cadmium telluride (Fm3̄m), same cell size and shape as SnTe / rev-vdW-DF2 / elastic constant C44: 12.93 GPa / ν_H: 0.246 / longitudinal acoustic velocity (polycrystalline average): 2.460 km/s / speed of sound (shear waves, polycrystal): 1.427 km/s / Θ_D (elastic): 145.8 K [experiment: unstrained CdTe (F-43m): longitudinal speed of sound = 3.08 km/s; unstrained CdTe (zincblende, F-43m): Poisson's ratio = 0.41, transverse speed of sound = 1.7 km/s (300 K), Debye temperature = 160 K (calorimetric, low-temperature limit)]